Calculated properties

HSE06 hybrid DFT predicts that FePtNi₁₀ in C2/m, #12 (ε_[010] = -2.4%, uniaxial) has a volume of 12 Å³ per atom.